crystal & symmetry & method & result \\
\hline
Tl3Pr2DyTe6 & C2/m & r2SCAN+rVV10 & density of states effective mass for electrons 2.2 m0; effective density of states in the conduction band at 300 K 8.3e+19 cm⁻³; energy separation between the two lowest conduction bands 0.15 eV; hole effective mass 0.23 m0; hole density-of-states effective mass 0.22 m0; Nv at 300 K 2.5e+18 cm⁻³ \\
Sr4Ru2O9 & P321 & DFT-r2SCAN & density of states effective mass for electrons 13 m0; effective density of states in the conduction band at 300 K 1.2e+21 cm⁻³; energy of the next same-spin conduction band above the lowest conduction band 0.00 eV; hole effective mass 42 m0; hole density-of-states effective mass 20 m0; Nv at 300 K 2.2e+21 cm⁻³ \\
SrSe2 & Pnma & r2SCAN+rVV10 & density of states effective mass for electrons 0.84 m0; effective density of states in the conduction band at 300 K 1.9e+19 cm⁻³; energy separation between the two lowest conduction bands 0.00 eV; hole effective mass 0.49 m0; hole density-of-states effective mass 1.2 m0; Nv at 300 K 3.2e+19 cm⁻³ \\
MgZnSn2As4 & I-4 & r2SCAN+rVV10 & density of states effective mass for electrons 0.058 m0; effective density of states in the conduction band at 300 K 3.5e+17 cm⁻³; energy separation between the two lowest conduction bands 0.87 eV; hole effective mass 0.45 m0; hole density-of-states effective mass 0.89 m0; Nv at 300 K 2.1e+19 cm⁻³ \\